{"compound": "α-cristobalite SiO2(101) with 4.9 single silanols per nm²", "system": "C atom (in C3H10N, which has no bond to the surface; bonded to 3 H and C) of reacted HNEtMe (turned into C3H10N (with H from the slab, with no bond to the surface)), coverage 0.61 per nm²", "method": "r²SCAN ΔSCF on r²SCAN+rVV10 geometries", "remark": "not checked against measurements; other products may be lower", "core-level C 1s binding-energy shift (relative to C bonded to 3 H and C in gaseous HNEtMe) [eV]": 0.42, "initial-state part of the C 1s shift (relative to C bonded to 3 H and C in gaseous HNEtMe) [eV]": 1.09, "final-state (screening) part of the C 1s shift (relative to C bonded to 3 H and C in gaseous HNEtMe) [eV]": -0.67}
{"compound": "bare Ru(0001) slab", "system": "C atom (bonded to 3 H and Si; C-Si 1.86 Å; one of 2 alike) of intact adsorbed SiHMe3, 0.99 nm⁻² coverage", "method": "PBEsol ΔSCF on r²SCAN+rVV10 geometries", "remark": "not checked against measurements; at best metastable, as a reacted form is lower", "core-level C 1s binding-energy shift (relative to C bonded to 3 H and Si in gaseous SiHMe3, after adding the adsorbate-free surface's work function) [eV]": -0.96}